According to DFT-PBE, Cu2 Nb1 Ti1 [P-6m2, No. 187] has a DOS near E_F (about ±0.2 eV) of 1.066 states/eV per atom.
At the DFT-PBEsol level, Ge2SiC [P-4m2] (+3% biaxial strain in the (001) plane) shows a DOS near E_F (about ±0.2 eV) of 0.065 states/eV per atom, a G_Hill of 71.15 GPa, a Young's modulus (Voigt–Reuss–Hill average) of 170.2 GPa, an elastic modulus C11 of 174.4 GPa, an elastic modulus C12 of 37.59 GPa and an elastic modulus C13 of 61.82 GPa.
According to DFT-r2SCAN, hexagonal TaB₂ (-2% (11-20) biaxial strain) has a DOS near E_F (about ±0.2 eV) of 0.301 states/eV per atom, a mean Fermi speed of 9.346 10⁵ m/s, an intraband plasma frequency ω_p (isotropic average) of 9.423 eV, a ρ × λ (directional average) of 5.719 10⁻¹⁶ Ω m², a total energy per atom referenced to zero strain of 15.64 meV atom⁻¹ and an average in-plane stress (tensile positive) of -14.22 GPa.
According to PW91, WMoGe [P3m1] (remark: doubtful) has a DOS near E_F (about ±0.2 eV) of 0.717 states/eV per atom.
At the WC level, Cu1 Mo3 [Pm-3m, No. 221] shows a DOS near E_F (about ±0.2 eV) of 0.577 states/eV per atom and a mean Fermi speed of 6.252 10⁵ m/s.
At the DFT-PBEsol level, Al2 Ru1 Ta1 [I4/mmm, No. 139] (fixed TiTaAl₂ cell) shows a DOS near E_F (about ±0.2 eV) of 0.974 states/eV per atom, a mean Fermi speed of 4.043 10⁵ m/s, an intraband plasma frequency ω_p (isotropic average) of 5.539 eV, an in-plane Drude plasma frequency of 5.427 eV, a c-axis unscreened plasma energy of 5.756 eV and a ρ × λ (directional average) of 7.486 10⁻¹⁶ Ω m².
According to PBE+SOC, hcp Hf [P63/mmc] (+3% shear strain between [0001] and [11-20]) has a DOS near E_F (about ±0.2 eV) of 0.812 states/eV per atom and a mean Fermi speed of 3.703 10⁵ m/s.
At the DFT-PBEsol level, HfGa2 [P6/mmm] shows a DOS near E_F (about ±0.2 eV) of 0.373 states/eV per atom and a mean Fermi speed of 6.053 10⁵ m/s.
At the DFT-PBE level, B2 RuAl [Pm-3m] (+4.5% shear strain between [110] and [001]) shows a DOS near E_F (about ±0.2 eV) of 0.809 states/eV per atom, a mean Fermi speed of 5.414 10⁵ m/s, an intraband plasma frequency ω_p (isotropic average) of 7.659 eV, a ρ × λ (directional average) of 5.676 10⁻¹⁶ Ω m², a total energy per atom referenced to zero strain of 10.79 meV atom⁻¹ and a shear component of the stress tensor of 5.687 GPa.
At the AM05 level, hexagonal close-packed Y (+0.5% (0001) biaxial strain) shows a DOS near E_F (about ±0.2 eV) of 1.926 states/eV per atom, a mean Fermi speed of 2.652 10⁵ m/s, a total energy per atom referenced to zero strain of 0.404 meV atom⁻¹ and an average in-plane stress (tensile positive) of 0.449 GPa.
At the DFT-PBEsol level, Ni2 Sc1 Si2 [I4/mmm, No. 139] shows a DOS near E_F (about ±0.2 eV) of 0.695 states/eV per atom, a G_Hill of 64.79 GPa, a Young's modulus (Voigt–Reuss–Hill average) of 170.7 GPa, an elastic modulus C11 of 226.7 GPa, an elastic modulus C12 of 85.21 GPa and an elastic modulus C13 of 137.1 GPa.
At the TPSS level, Pt1 Re1 [Pmma, No. 51] shows a DOS near E_F (about ±0.2 eV) of 0.876 states/eV per atom and a mean Fermi speed of 3.691 10⁵ m/s.